DFT results

| compound | space group | theory | bulk modulus [GPa] |
|---|---|---|---|
| antiperovskite Sr3NSb | Pm-3m | PET-OMAD-S (machine-learned potential) | 50 |